Computed values

| Crystal | Symmetry | Functional | Remark | Calculated band gap E<sub>g</sub> [eV] |
|---|---|---|---|---|
| Ca2NF | Fd-3m | DFT-HSE06 | - | 3.00 |
| Ga<sub>2</sub>IrNiCo<sub>2</sub>Mn<sub>2</sub> | P-4m2 | DFT-r2SCAN | - | 0.00 |
| NpPbCs<sub>2</sub>S<sub>4</sub> | P2/m | r2SCAN+rVV10 | - | 1.00 |
| Co<sub>4</sub>TbB | P6/mmm | DFT-r2SCAN | 4f levels left out | 0.00 |